Within RPBE//rev-vdW-DF2, NO adsorbed on Al/Cu-terminated η2-CuAl(001) (axes b < c < a) (remark: the same calculation in rev-vdW-DF2 missed its lab check on binding energies) is found to have a harmonic ΔG_ads at 200 °C, 10 Pa of -0.54 eV, a harmonic ΔG_ads at 300 °C, 10 Pa of -0.29 eV and a harmonic ΔG_ads at 400 °C, 10 Pa of -0.03 eV.

An O atom (bonded to 3 In and 1 Zn; 3.72 Å from the defect) at interstitial H (charge +1; as a hydroxyl; nearest metals Ga at 2.5 Å, In at 2.6 Å, In at 2.6 Å, In at 2.9 Å and In at 3.1 Å) in a-In–Ga–Zn–O with cation ratio In:Ga:Zn = 5:1:3 was studied in DFT (r2SCAN) (remark: not checked against measurements; a learned potential made the glass; without the cell's charged background, about 0.2 eV higher per unit of positive charge; with the core hole its sign may differ), where its initial-state O 1s binding energy relative to the average for oxygen in the defect-free film equals 0.82 eV and its O 1s binding energy shift without final-state effects, relative to the same atom in the absence of the defect equals 0.14 eV.

Within transition-state theory on RPBE with r2SCAN+rVV10's prefactor, a single Mg adatom at an A step (with a square microfacet) of Cu(111) (remark: the same calculation in r2SCAN+rVV10 missed its lab check on barriers; only a scale, as the barrier is under 3 kT) is found to have a step-edge diffusion hop rate per path along the lower side of the step at 400 °C of 2.8e+11 s⁻¹.

The ligand transfer F* + BCl3 → Cl* + BFCl2, which hands Cl to a top Al atom (originally bonded to 2 O and 2 F; already with 2 Cl in place of as many F) on fluorinated α-phase Al2O3(0001) with 10.2 F per square nanometre (surface area of 1.37 nm² per cell) was studied in r2SCAN+rVV10 (remark: the starting surface has a lower form), where its zero-point correction to the adsorption energy before reaction equals 0.02 eV.

Li on Ga's site next to O on N's site in wurtzite GaN (P63mc) (net spin 2 μB at charge +1 and 1 μB at charge 0) was studied in hybrid DFT (HSE06), where its ε(+/0) − E_v equals 0.17 eV and its E_c − ε(+/0) equals 3.04 eV.

Decohesion at a (100) layer of hafnium atoms substituting for molybdenum in Mo (Im-3m, no. 229) (Hf at the cleaved surface after relaxation, Hf areal density 2.52 nm⁻², i.e. 1 per 4 in-plane primitive cells, uncharged cell, interlayer spacing 1.58 Å at the cut) was studied in DFT (r2SCAN) (remark: r2SCAN probably overstates the clean faces' magnetism), where its q_Bader(Hf) equals 0.92 e, its shortest Hf-Mo interatomic distance equals 2.829 angstrom and its vertical position of Hf with respect to the outermost host atom (positive outward) equals 0.33 angstrom.

Within DFT (PBEsol), B migration by the interstitial mechanism in zinc-blende GaSb (F-43m) (path: the lowest for long-range travel, charge +1) (remark: not checked against measurements) is found to have an activation energy for migration of 0.98 eV.

Within hybrid DFT (HSE06), a calcium–nitrogen defect pair (CaZr–NO) in monoclinic ZrO2 (minimum-energy configuration at every charge state) (remark: not checked against measurements) is found to have a relaxation volume of the defect with charge +3, electron chemical potential at the VBM of 16.8 Å³, a relaxation volume in charge state +3 with the Fermi level at the conduction band minimum of 15.1 Å³, a ∂E^f/∂ε_biax, (001) plane, tensile ε > 0, q = +3, E_F = VBM of -132 meV/% and a rate of change of formation energy with axial tensile strain, stress applied along [100] only, charge +3, electron chemical potential at the valence band maximum of -80 meV/%.

Within PBEsol on HSE06 geometries, an O vacancy (charge 0; 2.4 Å into the amorphous InGaZnO4 from the interface; nearest its centre are In at 1.8 Å, In at 2.4 Å and O at 2.5 Å) in a stack of amorphous HfO2 on amorphous InGaZnO4 (remark: atoms' shifts narrowly missed their lab check; one small model of the interface; includes a wider rearrangement of the stack; atoms move off their sites) is found to have a defect-induced initial-state O 1s binding-energy shift for one atom 3.5 Å from the defect center (higher-valued of 2 site types at that distance) of 0.16 eV, an initial-state Zn 2p core-electron binding energy shift (ΔCEBE) induced by the defect on one atom lying 3.6 Å from its centre, the lower in value of 2 classes at that radius of 0.04 eV, a defect-induced initial-state Zn 2p binding-energy shift for one atom 3.6 Å from the defect center (higher-valued of 2 site types at that distance) of 0.35 eV, an initial-state In 3d binding energy shift due to the defect, for a single atom 3.6 Å from the defect centre of -0.08 eV, an initial-state O 1s binding energy shift due to the defect, for a single atom 3.6 Å from the defect centre of 0.65 eV and an initial-state Ga 2p binding energy shift due to the defect, for a single atom 3.6 Å from the defect centre of -0.19 eV.

Within rev-vdW-DF2, the band of the rock of CH3 bonded to Si (mixed with the antisymmetric Si-C stretch of CH3 bonded to Si; the 2nd highest in wavenumber of 3 such; 2 modes per cell) at the reacting site after the step O-H* + SiMe3(NMe2) → O-SiMe3* + HNMe2 on GaAs(110), with one OH on each top Ga and one H on each top As (1.4 nm² cell) (remark: not checked against measurements; the product may have lower forms) is found to have an infrared band strength per cell for out-of-plane polarisation of 0.1 km/mol.

the initial complex formed between Ti(CH3O)F3 and CH3OH in the gas phase before protolytic cleavage to Ti(CH3O)2F2 and HF (singlet spin state) was studied in ωB97X-D3(BJ), where its hydrogen–fluorine distance for the bond that the reaction forms equals 2.47 angstrom and its Mayer bond index of the H-F bond that the reaction creates equals 0.00.

Within PBEsol ΔSCF on r2SCAN+rVV10 geometries, an F atom (bonded to Hf of the surface) of reacted HF (split into F (on Hf) and H (on O)) on non-crystalline HfO2 carrying 6.7 fluorine atoms per nm² of surface (coverage = 0.84/nm2) (remark: not checked against measurements; one small patch, and a learned potential made the glass; the surface is metastable, as it has a lower form; other products may be lower) is found to have a F 1s binding energy shift relative to F bonded to H in gas-phase HF of -4.88 eV.